Crystal; Symmetry; System; Functional; Result
rhombohedral Ti₃TaCu₃; No. 160; -; SevenNet-0 (machine-learned potential); "Voigt–Reuss–Hill shear modulus 12.76 GPa; VRH-averaged elastic modulus E 37.02 GPa; elastic stiffness constant C11 135.7 GPa; elastic stiffness constant C12 110.0 GPa; elastic stiffness constant C13 112.3 GPa; elastic stiffness constant C33 192.3 GPa"
tetragonal Ta₂Ir; No. 139; +1% uniaxial strain along [001]; DFT (PBEsol); mean atomic volume 16.6 A^3/atom
triclinic CH₃F₂NOS; No. 2; +1% biaxial strain in the (100) plane; HSE06+D3; "longest center-to-vertex distance in the N coordination polyhedron 1.456 angstrom; relative change in the (100) interplanar spacing -0.692 %"
orthorhombic BaCaMg₄As₄; No. 67; -; r2SCAN meta-GGA; theoretical lowest direct band-gap energy E_dir 1.112 eV